Computed values

## ScBa2TaO6 in Amm2, No. 38
PET-MAD-S 1.6+D3(BJ) (machine-learned potential) results
bulk modulus: 129 GPa

## Al4PAs3 in P-4m2
PET-OMat-S (machine-learned potential) results
bulk modulus: 71 GPa

## KHClI in Pm, No. 6
PET-OMat-S (machine-learned potential) results
bulk modulus: 6 GPa

## Ta2AuAl in I4/mmm, No. 139
GGA-PBEsol results
bulk modulus: 192 GPa

## YPt4In in F-43m, No. 216
GGA-PBEsol results
bulk modulus: 185 GPa

## MgZn4O5 in I-4m2
MACE-MPA-0 (machine-learned potential) results
bulk modulus: 127 GPa

## KLi4CuO2Se in P4/mmm
MACE-MPA-0 (machine-learned potential) results
bulk modulus: 43 GPa

## CsRbIBr in Imm2, No. 44
vdW-DF-cx results
bulk modulus: 13 GPa

## NbAu3 in P6_3/mmc, No. 194
GGA-PBEsol results
bulk modulus: 187 GPa

## LiNbIrIn in F-43m, No. 216
PET-OMat-S (machine-learned potential) results
bulk modulus: 154 GPa

## ordered Nb2W0.5Mo0.5 in P-3m1, No. 164
GGA-PBEsol results
bulk modulus: 218 GPa

## Nb4W5 in P-3m1, No. 164
PET-OMat-S (machine-learned potential) results
bulk modulus: 233 GPa

## CuAl2AsS2 in I-4m2, No. 119
N12 results
bulk modulus: 82 GPa

## AgInGeO4 in I-4, No. 82
GGA-PBEsol results
bulk modulus: 61 GPa

## Ba4Mg4Cu3Ag in I4mm, No. 107
GGA-PBEsol results
bulk modulus: 20 GPa

## YMoN3 in Ama2, No. 40
GGA-PBEsol results
bulk modulus: 136 GPa

## CaCoMnGe2 in I-4m2, No. 119
PET-OMat-S (machine-learned potential) results
bulk modulus: 86 GPa

## RbSbCl3F in P1
HSE results
bulk modulus: 8 GPa

## ScPSe3 in P2_1/m, No. 11
GGA-PBEsol results
bulk modulus: 38 GPa

## MgY2In in Fm-3m
DFT-LDA results
bulk modulus: 62 GPa

## Ti2SnO6 in P-31m
MACE-MPA-0 (machine-learned potential) results
bulk modulus: 196 GPa

## Cd2HgZnTeSe2S in Pm, No. 6
SevenNet-l3i5 (machine-learned potential) results
bulk modulus: 45 GPa

## ordered Sc0.2Al0.8N in I4/m, No. 87
GGA-PBEsol results
bulk modulus: 246 GPa

## CsBaSrO6I in R3, No. 146
GGA-PBEsol results
bulk modulus: 50 GPa